| compound | system | functional | remark | standard deviation of the initial-state Ga 1s core-level shift across atoms [eV] | lowest initial-state Ga 1s BE shift relative to the site average [eV] | ΔBE_max(Ga 1s) (initial-state approximation, referenced to the site average) [eV] |
|---|---|---|---|---|---|---|
| a-InGaZnO (In:Ga:Zn = 1:2:1) | 36 Ga atoms, defect-free, quenched sample 7 | DFT-r2SCAN | not checked against measurements; a learned potential made the glass | 0.22 | -0.60 | 0.31 |